MgCuIn4 (space group No. 140); r2SCAN+rVV10; electronic DOS in a window of about ±0.4 eV centered on the Fermi energy 0.270 states/eV per atom
NiCu4 (space group No. 87), (110) facet, 11.9 Å thick film; DFT-LDA; electronic DOS in a window of about ±0.2 eV centered on the Fermi energy 0.423 states/eV per atom